Computed values

Formula; System; Theory; Remark; Binding energy E_b of the carbon 1s level with respect to the vacuum level of the surface without adsorbates (calibrated to one measured line) [eV]
α-cristobalite SiO2(101) with 4.9 single silanols per nm²; "C atom (in C5H13OSi; bonded to 3 H and Si; one of 2 alike) of the adsorbed product of the step O-SiMe2(NMe2)* + iPrOH → O-SiMe2(OiPr)* + HNMe2 (earlier: SiMe2(NMe2)2 binds at O-H and loses NMe2 as HNMe2), coverage 0.61 per nm²"; r²SCAN ΔSCF on r²SCAN+rVV10 geometries; "its lab check passed, but had no case like this; the product may have lower forms"; 290.12